GGA-PBE gives CsCl-type AlNi a DOS within ~0.2 eV of E_F of 0.420 states/eV per atom and an avg. Fermi velocity v_F of 7.333 10⁵ m/s. GGA-PBE gives Ru₂NbZrSi₂ (Pm) a cell volume per atom of 15.4 A^3/atom. PET-OMat-S (machine-learned potential) gives Cd₃Na₂Te₄ (P-43m) a cell volume per atom of 35.6 A^3/atom. MACE-MPA-0+D3(BJ) (machine-learned potential) gives Ti₂SrBaO₆ (Cm) (+1% biaxial strain in the (001) plane) a lowest zone-center optical phonon frequency (negative if imaginary) of 83.94 cm⁻¹. GGA-PBEsol gives Cd₃Ni₄Ge₃ (P2/m) (at 5 GPa) a cell volume per atom of 14.8 A^3/atom. revPBE gives GaScN₂ (R-3m) (on the lattice of ScInN2) a harmonic mean of the directional hole effective masses of 0.605 m0. r²SCAN predicts that InTiScC (P-6m2) has a DOS within ~0.2 eV of E_F of 0.547 states/eV per atom. rev-vdW-DF2 gives Al₃B₃N₄As₂ (P3m1) a DOS within ~0.4 eV of E_F of 0.127 states/eV per atom. GGA-PBEsol gives Re₄Y₂SiGeC₂ (Amm2) (-2.4% biaxial strain in the (001) plane) an E_strain of 19.64 meV/atom and an average in-plane normal stress (+ tensile, − compressive) of -8.112 GPa. GGA-PBEsol gives AlZn₂Hf (P4/mmm) a cell volume per atom of 15.9 A^3/atom. PBE0 predicts that W₂MoO₉ (Cmmm) (+1.5% uniaxial strain along [001]) has a computed VBM–CBM gap of 1.93 eV. WC gives Cu2InGaO4 (P-3m1) (+1.5% uniaxial strain along [0001]) a computed min. direct gap of 0.848 eV. GGA-PBE predicts that a 2D slab of SnGeO₄ (-0.8% uniaxial strain along a shortest lattice vector) has a valence band maximum below the vacuum level of 8.40 eV. GGA-PBE gives Zn₂CdMgO₄ (P3m1) a harmonic mean of the directional hole effective masses of 0.556 m0. PBE+U predicts that Li2Mn3AsO8 (C2/m) has a net magnetization of 0.29 Bohr magnetons per atom. GGA-PBEsol gives VTi₂CrC₄ (C2/m) (+1.6% biaxial strain in the (100) plane, other dimensions held) a DOS within ~0.2 eV of E_F of 0.492 states/eV per atom, an E_strain of 10.14 meV/atom and an average in-plane normal stress (+ tensile, − compressive) of 10.81 GPa.